1. Y4TaN5 [I4]: DFT-r2SCAN V_zz(Y) -3.68 ×10²¹ V/m², EFG asymmetry (Y) 0.87, V_zz(Ta) 33.1 ×10²¹ V/m², EFG asymmetry (Ta) 0.00, abs(C_Q) for Ta 2540 MHz, position of the highest-frequency peak in the tantalum NQR spectrum 544 MHz
2. Ca7Bi3N2 [Cmmm, #65]: r2SCAN+rVV10 Bader partial charge averaged over Ca sites 1.37 e, Bader partial charge averaged over Bi sites -1.84 e, Bader partial charge averaged over N sites -2.03 e
3. hexagonal perovskite Ba3ErRu2O9: DFT-r2SCAN maximum atomic-sphere spin moment excluding 4f moments 1.36 Bohr magnetons, energy change from the most favourable altermagnetic order to the most favourable competing order -91 meV per magnetic atom
4. CsZnSnBr5 [C2/c]: r2SCAN+rVV10 cesium 5p occupation number per atom 6.0, occupied Cs 5p band center relative to the valence band maximum -7.66 eV, zinc 3d occupation number per atom 10, occupied Zn 3d band center relative to the valence band maximum -6.61 eV, tin 5s occupation number per atom 2.0, occupied Sn 5s band center relative to the valence band maximum -5.20 eV
5. HfPd4Au2 [P1, #1]: DFT-r2SCAN Bader partial charge averaged over Hf sites 1.90 e, Bader partial charge averaged over Pd sites -0.29 e, Bader partial charge averaged over Au sites -0.37 e
6. Y2RuO6 [P21/c]: DFT-r2SCAN electron band mass 1.60 m_0
7. Ru2HfSi [Fm-3m, #225]: r2SCAN shifted to the HSE06 gap direct optical absorption coefficient α at λ = 589 nm 36 per μm, theoretical maximum power conversion efficiency of a 0.5 μm thick solar cell from direct absorption 26.5 %
8. V3GeC2 [P63/mmc, #194]: DFT-r2SCAN net spin moment 0.0 Bohr magnetons per atom